With DD-RSH-CAM, we obtain for the point defect Er_{Hf} in ferroelectric orthorhombic hafnia a distance from the Er atom to its nearest neighbour, O (charge +1) of 2.10 Å, a displacement of the Er atom from the lattice site (charge +1) of 0.25 Å, a distance from the Er atom to its nearest neighbour, O (charge -1) of 2.15 Å and a displacement of the Er atom from the lattice site (charge -1) of 0.05 Å.

With DD-RSH-CAM, we obtain for Er on Y's site in YAG (Y3Al5O12) (space group Ia-3d) (remark: this charge state isn't settled) a distance from the Er atom to its nearest neighbour, O (charge +2) of 2.27 Å, a displacement of the Er atom from the lattice site (charge +2) of 0.23 Å, a distance from the Er atom to its nearest neighbour, O (charge 0) of 2.31 Å and a displacement of the Er atom from the lattice site (charge 0) of 0.00 Å.

With DD-RSH-CAM, we obtain for the point defect Er_{Zr} in ordered Hf0.5Zr0.5O2 (space group Cmmm, no. 65) a distance from the Er atom to its nearest neighbour, O (charge +1) of 2.10 Å, a displacement of the Er atom from the lattice site (charge +1) of 0.37 Å, a distance from the Er atom to its nearest neighbour, O (charge 0) of 2.15 Å, a displacement of the Er atom from the lattice site (charge 0) of 0.14 Å, a distance from the Er atom to its nearest neighbour, O (charge -1) of 2.22 Å and a displacement of the Er atom from the lattice site (charge -1) of 0.00 Å.

With DFT (r2SCAN), we obtain for the point defect Er_{Zr} in zircon (ZrSiO4) a distance from the Er atom to its nearest neighbour, O (charge 0) of 2.14 Å and a displacement of the Er atom from the lattice site (charge 0) of 0.10 Å.